First-principles data

Task: estimate the HSE06 hybrid DFT result for neutral Au on the Pd site (next to 2 Au and 6 Sn) in AgAuPd2Sn4 (space group No. 10) (32-atom cell, μ_i = μ_i(pure element)) (remark: doubtful: it includes the strain energy of another functional's geometry).
Answer: formation energy 1.09 eV

Task: estimate the r2SCAN+D4 result for a neutral Se monovacancy in CsCuSe (space group No. 63) (36-atom cell, μ_i = μ_i(pure element)) (remark: doubtful: it includes the strain energy of another functional's geometry).
Answer: formation energy 3.70 eV

Q: What does DFT (PBEsol) give for a neutral Si vacancy in BaAu3Si (space group R3) (35-atom cell, from the pure elements) (remark: doubtful)?
A: The formation energy is 1.72 eV.

Q: What does r2SCAN+D3(BJ) give for a neutral Al monovacancy (site 1 of 2) in AlIn3N4 (space group No. 6) (32-atom cell, μ_i = μ_i(pure element))?
A: The formation energy is 9.17 eV.

Q: What does HSE06 hybrid DFT give for a neutral Pt monovacancy (next to 10 Cu and 2 Pt) in Cu7Pt3 (space group No. 2) (platinum-rich, 30 atoms/cell) (remark: doubtful: it includes the strain energy of another functional's geometry)?
A: The formation energy is 1.47 eV.

Q: What does r2SCAN meta-GGA give for a neutral S vacancy (site 4 of 6) in MgCd3S3Te (space group Cm) (32-atom cell, from the pure elements)?
A: The formation energy is 2.95 eV.

Q: What does mBEEF give for a neutral interstitial Cu atom in monoclinic P2W (phosphorus-rich, 36 atoms/cell) (remark: doubtful: it includes the strain energy of another functional's geometry)?
A: The formation energy is 2.12 eV.

Task: estimate the r2SCAN+D3(BJ)+SOC result for neutral Pd on the Au site in AuIn4Pd5 (space group No. 123) (40-atom cell, μ_i = μ_i(pure element)) (remark: doubtful: it includes the strain energy of another functional's geometry).
Answer: formation energy 0.04 eV